DFT results

| compound | space group | system | theory | remark | result |
|---|---|---|---|---|---|
| HfZrO4 | Cmmm | Pd on Hf's site | r2SCAN with HSE06 band edges | less sure for a partly filled d or f shell; the host's gap may be too narrow | trap level Et − Ev (2-/3-) 4.01 eV; trap depth Ec − Et (2-/3-) 1.28 eV; trap level Et − Ev (3-/4-) 4.26 eV; trap depth Ec − Et (3-/4-) 1.04 eV |
| alpha-Ga2O3 | R-3c | Rh on Ga's site | DD-RSH-CAM | less sure for a partly filled d or f shell; the carriers may be the host's own; a charge may not be stable; the host's gap may be too wide | trap level Et − Ev (4+/3+) 0.73 eV; trap depth Ec − Et (4+/3+) 5.17 eV; trap level Et − Ev (3+/2+) 0.98 eV; trap depth Ec − Et (3+/2+) 4.92 eV |
| interstitial Co in a-SiOₓ with stoichiometry parameter x = 1.5 | - | ensemble mean over amorphous models, lowest-energy site in each | r2SCAN+rVV10 on r2SCAN geometries | not checked against measurements; the glass is a bond-switching model | trap level Et − Ev (+/0) 1.07 eV; trap level Et − Ev (0/-) 1.90 eV |
| quartz (silicon(IV) oxide) | P3221, trigonal | Al(Si)-F(i) pair, total magnetic moment 0 μB for q = 0 and 1 μB for q = -1 | HSE06 hybrid DFT | the same atoms are lower as another defect | trap level Et − Ev (0/-) 2.41 eV; trap depth Ec − Et (0/-) 5.41 eV |
| stibnite (diantimony trisulfide) | - | Sn(S) defect, Wyckoff position 4c, coordinated by 3 Sb at an average distance of 2.75 Å | r2SCAN+rVV10 with HSE06 band edges | - | trap level Et − Ev (4+/2+) 0.84 eV; trap depth Ec − Et (4+/2+) 0.99 eV; trap level Et − Ev (2+/0) 0.87 eV; trap depth Ec − Et (2+/0) 0.96 eV; trap level Et − Ev (0/2-) 1.42 eV; trap depth Ec − Et (0/2-) 0.41 eV |
| bromellite (beryllium monoxide) | - | Vac(O) defect, μ_tot(q = -3) = 1 μB, μ_tot(q = -4) = 0 μB, q = -3 in a metastable atomic configuration | HISS | one charge is never the lowest (negative U); the same atoms are lower as another defect; an unsure charge correction; this method missed its lab check | trap level Et − Ev (3-/4-) 9.48 eV; trap depth Ec − Et (3-/4-) 1.36 eV |
| zinc blende SiGe | - | H(i)-O(i) pair, ordered alloy, total magnetic moment 1 μB for q = 0 and 0 μB for q = -1 | HISS | one charge is never the lowest (negative U); this method missed its lab check | trap level Et − Ev (0/-) 0.73 eV; trap depth Ec − Et (0/-) 0.63 eV |
| 4H-carborundum | P63mc, hexagonal | Re(Si) defect, lowest formation energy configuration for each q | HSE06 hybrid DFT | not checked against measurements | trap level Et − Ev (0/-) 2.58 eV; ∂(ε(0/-1) − E_VBM)/∂P 4 meV/GPa; pressure coefficient of the depth of the (0/-1) charge transition level below the conduction band edge -2 meV/GPa |